With DFT (PBEsol), we obtain for In5GaP6 (P3m1) a volume per atom of 24.5 Å³/atom. Calculations on CaGa2 (P6/mmm) (started as P6/mmm) with DFT (r2SCAN) (remark: doubtful: it includes the strain energy of another functional's geometry) yield a ΔE (vs. R-3m phase) of -139.8 meV per atom. With DFT (PBE), we obtain for Li5TaO5 (C2/m) (-0.75% uniaxial strain along [100]) an a of 9.746 Å, a unit cell dimension b of 4.027 Å, a lattice parameter c of 5.844 Å, a ρ_calc of 4.516 g cm⁻³, a mean NN distance of 1.971 Å and a shortest center-to-vertex distance in the O coordination polyhedron of 1.939 Å. Calculations on Sn2Ge2Se3Te (P4/mmm) (at 2 GPa) with DFT-LDA yield a calculated bandgap energy of 0.00 eV. Calculations on an isolated sheet of Ga2SeS (+2% uniaxial strain along a shortest lattice vector) with revTPSS yield an electron band mass of 0.19 mₑ. Calculations on B2NSb (Amm2) with PBE+D3(BJ) yield a ρ_calc of 4.810 g cm⁻³, a mean NN distance of 1.628 Å, an a of 2.953 Å, a unit cell dimension b of 6.502 Å, a lattice parameter c of 5.659 Å and an average Sb-site bond length (3 nearest neighbors) of 2.110 Å. Calculations on AgCuAl6 (P4/mmm) with PET-OMAD-S (machine-learned potential) yield an elastic tensor component C44 of 30.04 GPa. With PET-OMat-S+D3(BJ) (machine-learned potential), we obtain for Ga8SeS7 (P3m1) (at 0.5 GPa) a volume per atom of 21.5 Å³/atom. Calculations on VMnO3 (R32) with SevenNet-l3i5 (machine-learned potential) (remark: without LO-TO splitting) yield a highest-frequency Γ mode without LO–TO splitting of 771 cm-1. Calculations on Hf3ZrC2N2 (C2/m) (+2.4% biaxial strain in the (001) plane) with DFT (PBE) yield an a of 11.07 Å, a unit cell dimension b of 3.339 Å, a lattice parameter c of 5.584 Å, a ρ_calc of 11.10 g cm⁻³, a mean NN distance of 2.287 Å and a shortest center-to-vertex distance in the Zr coordination polyhedron of 2.316 Å. With PBE+D3(BJ), we obtain for In4Ga4SSe7 (P3m1) (-1.5% biaxial strain in the (0001) plane) a calculated Eg (direct) of 0.745 eV. Calculations on MgHf2O5 (Cmcm) (+1% biaxial strain in the (010) plane) with DFT (PBEsol) (remark: doubtful) yield an electron band mass of 1.52 mₑ.